First-principles data

MoF$_{2}$Cl$_{2}$ (No. 13), pressure: 4.5 GPa / r2SCAN+rVV10 / lowest optical phonon frequency at Γ (imaginary shown as negative) 85.08 1/cm
TiGaSi (Cmcm), +1.6% uniaxial strain along [010], other dimensions held / r2SCAN / average nearest-neighbor distance ⟨d$_{NN}$⟩ 2.547 Å / smallest first-neighbour distance of silicon 2.467 Å / d$_{max}$ from Si to its first coordination shell 3.215 Å
InAl$_{2}$P$_{3}$ (No. 44), pressure: 1 GPa / r2SCAN / unit-cell parameter a 3.948 Å / b 11.85 Å / unit-cell parameter c 5.591 Å / density 3.324 g/cc / average nearest-neighbor distance ⟨d$_{NN}$⟩ 2.383 Å / smallest first-neighbour distance of aluminum 2.352 Å
ordered Be$_{2}$ZnS$_{1.5}$Se$_{1.5}$ (No. 156) / r2SCAN / calculated bandgap energy 2.66 eV
ordered Al$_{0.5}$Ga$_{0.5}$F$_{3}$ (No. 148) / r2SCAN / static dielectric constant κ 5.4
CaIn2Sn2 (P-3m1) / HSE06 (remark: doubtful: it includes the strain energy of another functional's geometry) / formation energy -0.27 eV/atom
TaNb$_{2}$MoCo$_{2}$ (No. 42) / rVV10 / DOS within ~0.2 eV of E$_{F}$ 0.989 states/eV per atom
Li2CdGeS2Te2 (Fmm2) / PET-MAD-S 1.6 (machine-learned potential) / formation energy -0.79 eV/atom
Ga4Al3N7 (R3m) / r2SCAN / lowest optical phonon frequency at Γ (imaginary shown as negative) 87.28 1/cm
MgSiAsP (I212121) / PBEsol / electron effective mass 0.34 m_0
MnGe$_{4}$SSe$_{4}$ (No. 160) / PBEsol (remark: not the ground state) / maximum site-projected spin moment 4.234 μB
RuGa$_{2}$ (No. 70), (001) in-plane biaxial strain of +1.5% / CAM-B3LYP / calculated minimum direct band gap 3.713 eV
GaAl$_{2}$As$_{3}$ (No. 36) / GFN1-xTB (tight binding) (remark: without LO-TO splitting) / highest-frequency Γ mode without LO–TO splitting 349 1/cm
TeO3 (R-3c), -1.5% uniaxial strain along [0001] / PBEsol / E$_{strained}$ − E$_{unstrained}$ 1.524 meV/atom / σ (uniaxial, tension positive) -2.719 GPa
TiIrZnAl (No. 216) / r2SCAN / volume per atom 14.3 Å^3/atom
ordered Sr$_{0.5}$Ca$_{1.5}$Rh$_{3}$Zn (No. 160) / r2SCAN / volume per atom 18.0 Å^3/atom